Calculated properties

## Mg5SSe4 (Immm)
OFR2 results
remark: doubtful
mean electron mass: 0.31 m_e